Within r²SCAN+rVV10, the Wulff shape of non-polar orthorhombic (Pbcn) Hf0.5Zr0.5O2 (bare, built from the faces (001), (010), (011), (100), (101), (110), (111)) (remark: not checked against measurements) is found to have an area share of the (110) faces of 12 %, an area share of the (111) faces of 58 %, an area share of the (010) faces of 13 %, an area share of the (100) faces of 0.0 %, an area share of the (001) faces of 6 % and an area share of the (011) faces of 3 %.